DFT results

| Crystal | Symmetry | Theory | m_e* [mₑ] |
|---|---|---|---|
| layered perovskite strontium pyroniobate | Cmc21 | r²SCAN | 1.07 |